Computed values

In experiments on ZnS (P63mc), the band gap is 3.83 eV (8H). We ran mBJ on 8H-ZnS (P6_3mc) and found that its calculated widest gap near the Fermi level is 3.851 eV and its calculated gap between filled and empty levels is 3.851 eV.
We ran RPBE on LuSi2TaO8 (I-4) and found that its calculated widest gap near the Fermi level is 3.359 eV and its calculated gap between filled and empty levels is 3.359 eV.
When Nb_Ti (5-fold site) in Pb3ZrTi2O9 (Pm) (1 of 4 replaced) is calculated with HSE06, the calculated widest gap near the Fermi level is 3.125 eV and the calculated gap between filled and empty levels is 0.000 eV.
In experiments on undoped LiNbO3 (ferroelectric, R3c), the optical gap is 3.78 eV (direct, optical absorption). When Mg substituting for Li in ilmenite-type LiNbO3 (R-3) (1 in 8) is calculated with PBE, the calculated widest gap near the Fermi level is 3.788 eV and the calculated gap between filled and empty levels is 0.000 eV.
Experimentally, undoped La2O3 (P-3m1) has a band gap of 5.5 eV. When N_O (6-fold site) in hexagonal La2O3 (1-in-18 doping, with +1% equibiaxial strain parallel to (0001)) is calculated with HSE06@PBE, the calculated widest gap near the Fermi level is 2.191 eV, the calculated gap between filled and empty levels is 1.922 eV and the largest spin moment on one atom is 0.276 μB.
We ran PBEsol on V_C (q = 0) (next to 2 C) in GeC3 (P-4m2) (cell size N_atoms = 32) and found that its calculated widest gap near the Fermi level is 0.289 eV and its calculated gap between filled and empty levels is 0.000 eV.
We ran HSEsol on a neutral Ba vacancy in Ba2SnTiO6 (Amm2) (30-atom cell) and found that its calculated widest gap near the Fermi level is 3.263 eV, its calculated gap between filled and empty levels is 0.000 eV and its largest spin moment on one atom is 0.233 μB.
We ran r2SCAN on Ti_Pb (q = 0) in ordered PbZr0.5Ti0.5O3 (Pmm2) (cell size N_atoms = 30) and found that its calculated widest gap near the Fermi level is 2.058 eV and its calculated gap between filled and empty levels is 0.495 eV.
We ran HSE06 on Pb_Al (site 5 of 6) in GaAl6As7 (Cm) (1 of 18 replaced) and found that its calculated widest gap near the Fermi level is 0.833 eV, its calculated gap between filled and empty levels is 0.000 eV and its largest spin moment on one atom is 0.105 μB.
We ran PBEsol0 on V_Pt (q = 0) (next to 3 Ge, 1 Si and 4 Ti) in ordered TiPtGe0.5Si0.5 (R3m) (cell size N_atoms = 24) and found that its calculated widest gap near the Fermi level is 1.791 eV and its calculated gap between filled and empty levels is 1.791 eV.
Experiment gives undoped SiC (2H, P63mc) a band gap of 3.33 eV. We ran PBEsol on Al substituting for Si in 2H-SiC (P63mc) (under -0.5% of biaxial strain in the (0001) plane, 12.5% Al) and found that its calculated widest gap near the Fermi level is 1.896 eV and its calculated gap between filled and empty levels is 0.000 eV.
When Al2PAs (P3m1) is calculated with rSCAN, the calculated widest gap near the Fermi level is 2.041 eV and the calculated gap between filled and empty levels is 2.041 eV.